Task: estimate the HSE06 on r2SCAN geometries result for a Ga atom (bonded to 4 O at 1.82 to 1.87 Å) (the higher in coupling of 2 such) in amorphous Ga-Zn-O with Ga:Zn = 5:1 (defect-free, melt-quenched sample 7) (remark: such values missed their lab check; a learned potential made the glass).
Answer: quadrupole coupling C_Q of ⁷¹Ga 19.3 MHz